HSE gives Y3BiS6 (P21/m) a calculated least direct gap of 2.65 eV and a calculated band gap with spin-orbit coupling of 2.03 eV.

r²SCAN predicts that Ba3In2O5Te (Pmma) (no spin) has a calculated least direct gap of 0.23 eV.

HSE predicts that KBrO4 (Pnma) has a calculated least direct gap of 5.93 eV, a density of 2.90 g/cm³ and an energy above competing phases of 313 meV/atom.

r2SCANh predicts that Li2TeO4 (P4122) has a calculated least direct gap of 4.32 eV, a calculated band gap with spin-orbit coupling of 4.33 eV, a density of 4.55 g/cm³ and an energy above competing phases of -49 meV/atom. When it is measured, the density is 4.48 g/cm³ (tetragonal, distorted inverse spinel, measured density).

HSE gives BaLuCuS3 (Cmcm) a calculated least direct gap of 2.32 eV and a calculated band gap with spin-orbit coupling of 2.07 eV.

r2SCAN+rVV10 gives CaBi2O6 (P-31m) a calculated least direct gap of 1.82 eV.

HSE gives ordered Cd0.25Zn0.75Te (P-43m) a calculated least direct gap of 1.91 eV, a density of 5.56 g/cm³ and an energy above competing phases of 10 meV/atom.

GGA-PBEsol predicts that Ba3Lu2O6 (I4/mmm) has a calculated least direct gap of 2.54 eV.

HSE gives paraelectric SbSI (Pnma) a calculated least direct gap of 2.42 eV. In experiments on it, the smallest direct gap is 1.88 eV (paraelectric, along c, 298 K, E parallel to c, absorption edge).

HSE gives CuPO4 (C2/c) a calculated least direct gap of 2.27 eV.

HSE gives Cu2CdSiS4 (I-42m) a calculated least direct gap of 2.33 eV. Experimentally, Cu2CdSiS4 (orthorhombic, Pmn21) has a band gap of 2.45 eV.

HSE predicts that AsF5 (P63/mmc) has a calculated least direct gap of 7.63 eV.